First-principles data

We ran vdW-DF-C09 on the (100) surface of ScNi2Ge2 (I4/mmm) (7.7 Å thick film) (remark: doubtful: it includes the strain energy of another functional's geometry) and found that its surface energy γ is 1.96 J/m².
We ran HSE on a (11-20)-oriented slab of PtPd2Te6 (~10 Å thick ({10-10} of the parent hexagonal lattice)) and found that its calculated bandgap is 0.00 eV.